DFT results

AlN (Fm-3m), Al on N's site, in the growth that favours it most / r²SCAN with HSE06 band edges (remark: further charges may be stable) / energy of formation for net charge +3 with the electron chemical potential at the VBM 4.09 eV / energy of formation for net charge +2 with the electron chemical potential at the VBM 7.08 eV / energy of formation for net charge +1 with the electron chemical potential at the VBM 10.06 eV / energy of formation for net charge 0 with the electron chemical potential at the VBM 13.47 eV / energy of formation for net charge -1 with the electron chemical potential at the VBM 16.99 eV / energy of formation for net charge -2 with the electron chemical potential at the VBM 21.10 eV
CuAlTeS (Cc), (111̄) slab, Te termination above Al, Te and Al, from the bulk band edges / HSE06 hybrid DFT / IP 5.8 eV